Simulation summary

Nb$_{6}$C$_{2}$N (No. 164)
functional: r²SCAN
free-carrier plasma frequency: 2.32 eV
root mean square (RMS) electron velocity on the Fermi surface: 2.95 ×10⁵ m/s
figure of merit ρ$_{0λ}$: 29.5 ×10⁻¹⁶ Ω m²
minimum plasma frequency: 1.89 eV
maximum Drude plasma frequency: 3.01 eV
resistivity × MFP along the best axis: 18.6 ×10⁻¹⁶ Ω m²

ordered Hf$_{0.2}$Ti$_{0.8}$Ir (No. 123)
functional: r²SCAN
free-carrier plasma frequency: 4.65 eV
root mean square (RMS) electron velocity on the Fermi surface: 4.24 ×10⁵ m/s
figure of merit ρ$_{0λ}$: 10.7 ×10⁻¹⁶ Ω m²
minimum plasma frequency: 4.57 eV
maximum Drude plasma frequency: 4.80 eV
resistivity × MFP along the best axis: 10.5 ×10⁻¹⁶ Ω m²

Ta$_{3}$W$_{5}$ (No. 123)
functional: r²SCAN
free-carrier plasma frequency: 6.43 eV
root mean square (RMS) electron velocity on the Fermi surface: 7.91 ×10⁵ m/s
figure of merit ρ$_{0λ}$: 9.92 ×10⁻¹⁶ Ω m²
minimum plasma frequency: 5.31 eV
maximum Drude plasma frequency: 6.92 eV
resistivity × MFP along the best axis: 8.48 ×10⁻¹⁶ Ω m²

Ti$_{3}$Fe$_{2}$Be (No. 123)
functional: r²SCAN
free-carrier plasma frequency: 2.00 eV
root mean square (RMS) electron velocity on the Fermi surface: 3.71 ×10⁵ m/s
figure of merit ρ$_{0λ}$: 49.2 ×10⁻¹⁶ Ω m²
minimum plasma frequency: 1.99 eV
maximum Drude plasma frequency: 2.00 eV
resistivity × MFP along the best axis: 46.9 ×10⁻¹⁶ Ω m²

Sc4NiCu2Zn (R-3m)
functional: r²SCAN
free-carrier plasma frequency: 4.60 eV
root mean square (RMS) electron velocity on the Fermi surface: 4.87 ×10⁵ m/s
figure of merit ρ$_{0λ}$: 11.6 ×10⁻¹⁶ Ω m²
minimum plasma frequency: 4.39 eV
maximum Drude plasma frequency: 4.69 eV
resistivity × MFP along the best axis: 11.2 ×10⁻¹⁶ Ω m²

Rh$_{2}$ZnIn$_{2}$ (No. 71)
functional: r²SCAN
free-carrier plasma frequency: 5.83 eV
root mean square (RMS) electron velocity on the Fermi surface: 8.52 ×10⁵ m/s
figure of merit ρ$_{0λ}$: 12.8 ×10⁻¹⁶ Ω m²
minimum plasma frequency: 4.20 eV
maximum Drude plasma frequency: 6.70 eV
resistivity × MFP along the best axis: 10.3 ×10⁻¹⁶ Ω m²

LaYGaAl (No. 38)
functional: r²SCAN
free-carrier plasma frequency: 2.26 eV
root mean square (RMS) electron velocity on the Fermi surface: 2.87 ×10⁵ m/s
figure of merit ρ$_{0λ}$: 29.7 ×10⁻¹⁶ Ω m²
minimum plasma frequency: 1.97 eV
maximum Drude plasma frequency: 2.66 eV
resistivity × MFP along the best axis: 24.0 ×10⁻¹⁶ Ω m²

Pr$_{3}$Os (No. 62)
functional: r²SCAN
free-carrier plasma frequency: 1.97 eV
root mean square (RMS) electron velocity on the Fermi surface: 2.23 ×10⁵ m/s
figure of merit ρ$_{0λ}$: 31.2 ×10⁻¹⁶ Ω m²
minimum plasma frequency: 1.75 eV
maximum Drude plasma frequency: 2.26 eV
resistivity × MFP along the best axis: 24.4 ×10⁻¹⁶ Ω m²

IrPdPt (P3m1)
functional: r²SCAN
free-carrier plasma frequency: 6.91 eV
root mean square (RMS) electron velocity on the Fermi surface: 4.20 ×10⁵ m/s
figure of merit ρ$_{0λ}$: 4.97 ×10⁻¹⁶ Ω m²
minimum plasma frequency: 6.32 eV
maximum Drude plasma frequency: 7.19 eV
resistivity × MFP along the best axis: 4.83 ×10⁻¹⁶ Ω m²

Hf$_{4}$RhCu (No. 123)
functional: r²SCAN
free-carrier plasma frequency: 3.81 eV
root mean square (RMS) electron velocity on the Fermi surface: 4.34 ×10⁵ m/s
figure of merit ρ$_{0λ}$: 15.2 ×10⁻¹⁶ Ω m²
minimum plasma frequency: 2.78 eV
maximum Drude plasma frequency: 4.23 eV
resistivity × MFP along the best axis: 12.5 ×10⁻¹⁶ Ω m²

CeAu2Cd (No. 225)
functional: r²SCAN
free-carrier plasma frequency: 5.51 eV
root mean square (RMS) electron velocity on the Fermi surface: 5.62 ×10⁵ m/s
figure of merit ρ$_{0λ}$: 10.2 ×10⁻¹⁶ Ω m²
transport spin polarization: -21 %

La$_{2}$NiPd$_{4}$Ga$_{3}$ (No. 115)
functional: r²SCAN
free-carrier plasma frequency: 4.14 eV
root mean square (RMS) electron velocity on the Fermi surface: 4.27 ×10⁵ m/s
figure of merit ρ$_{0λ}$: 12.7 ×10⁻¹⁶ Ω m²
minimum plasma frequency: 2.87 eV
maximum Drude plasma frequency: 4.65 eV
resistivity × MFP along the best axis: 10.1 ×10⁻¹⁶ Ω m²